{"compound": "In₃GaTe₄", "space_group": "I422, No. 97", "system": "uniaxial [001] strain of -0.8%", "method": "MACE-MPA-0 (machine-learned potential)", "cell volume per atom [Å³ per atom]": 32}